DFT results

At the PBEsol at r2SCAN's lattice level, interstitial H next to interstitial H in CuAu-I ordered InGaAs2 in P-4m2 (In and Ga in alternate (001) planes (the real alloy is mostly random), charge 0, Cs symmetry) shows a hydrogen–hydrogen bond distance in the defect centre (cell of 64 sites, Brillouin zone sampled at one point) of 0.780 Å.